DFT results

Task: estimate the DFT-PBEsol result for Ca4NSbBr2 (I-4m2).
Answer: mean electron effective mass 0.41 m_e

Task: estimate the DFT (LDA) result for Zr3Si5C8 (P-4) (under biaxial strain of +1% in the (100) plane) (remark: doubtful: the gap is so narrow that the bands may be inverted).
Answer: mean electron effective mass 0.45 m_e

Task: estimate the DFT (LDA) result for ordered Sc0.5In0.5N (Pmn21) (+2.4% axial strain along [001] at fixed cross-section).
Answer: mean electron effective mass 0.35 m_e

Q: What does DFT-PBE give for TiAlSc2O6 (R32)?
A: The mean electron effective mass is 1.77 m_e.

Q: What does PBE+D3(BJ) give for ordered In0.25Ga0.75Se0.75S0.25 (P3m1) (uniaxial [0001] strain of +1.5%)?
A: The mean electron effective mass is 0.12 m_e.

Task: estimate the r²SCAN+D3(BJ) result for W4S5Se3 (Pm) (remark: doubtful).
Answer: mean electron effective mass 0.51 m_e

Task: estimate the DFT-PBEsol result for Ba3ZrTi2O9 (P4/mmm) (under +3% shear between [110] and [001]).
Answer: mean electron effective mass 0.63 m_e

Q: What does DFT (LDA) give for cubic BaZrO3 (uniaxial [111] strain of +1.2%)?
A: The mean electron effective mass is 0.47 m_e.

Q: What does TPSS give for ordered Mg0.75Zn0.25Te (P-43m) (remark: doubtful)?
A: The mean electron effective mass is 0.18 m_e.

Task: estimate the DFT-PBEsol result for Sc2O3 (R-3c) (lattice fixed to that of Y2O3).
Answer: mean electron effective mass 2.03 m_e

Q: What does DFT-PBEsol give for SrCaTi2O6 (I-42m) (-3.6% biaxial strain in the (001) plane) (remark: doubtful)?
A: The mean electron effective mass is 0.95 m_e.

Task: estimate the DFT-PBEsol result for Pb2ZrSnO6 (Pmm2) (lattice fixed to that of Pb2TiSnO6).
Answer: mean electron effective mass 0.32 m_e

Task: estimate the DFT (LDA) result for KLaHf2O6 (I-42m) (remark: doubtful).
Answer: mean electron effective mass 1.80 m_e

Task: estimate the DFT-PBEsol result for ordered AgTa0.5Nb0.5O3 (R-3) (+2% axial strain along [0001] at fixed cross-section).
Answer: mean electron effective mass 0.45 m_e

Task: estimate the GLLB-SC result for ordered Na0.5Li0.5Ta0.5Nb0.5O3 (C2) (remark: doubtful).
Answer: mean electron effective mass 4.93 m_e

Task: estimate the DFT-r2SCAN result for ordered Cd0.5Zn0.5In2O4 (F-43m) (P = 20 GPa).
Answer: mean electron effective mass 0.23 m_e